Simulation summary

## otherwise adsorbate-free Si(001)-(2×1), reaction SiHCl2* → SiHCl* + Cl* (decomposition of an adsorbed fragment; the group's Cl moves to a surface Si atom that is three or more bonds from its site, and its Si atom bonds to a surface Si atom that is two bonds from its site) at the two atoms of one dimer (Si-SiHCl2 and Si-H), 2.36 nm² cell
HSE06-D3(BJ)//r2SCAN+rVV10 results
remark: r2SCAN+rVV10 missed its lab check on barriers; a state with two lone dangling bonds may have a lower, spin-polarized form; the reference surface relaxed to a lower form
activation barrier: 0.62 eV
reverse barrier: 1.10 eV